First-principles data

amorphous In-Ga-Zn-O (In:Ga:Zn = 1:3:6), nearest metal to an H on metal at an O vacancy holding one H (charge -1; with two electrons trapped on metals)
functional: HSE06 on r2SCAN geometries
remark: such values missed their lab check; a learned potential made the glass; some sites may ionize in a larger cell; most sites are probably less stable than at charge +1
site-averaged magnitude of the ⁷¹Ga NMR quadrupolar coupling C_Q (6 such Ga sites): 24.2 MHz
minimum absolute ⁷¹Ga quadrupolar coupling constant C_Q among 6 sites where that atom is Ga: 18.3 MHz
maximum magnitude of C_Q(⁷¹Ga) over 6 such Ga sites: 28.9 MHz
1σ spread in the absolute ⁷¹Ga quadrupole coupling constant C_Q across 6 sites where the atom is Ga: 4.4 MHz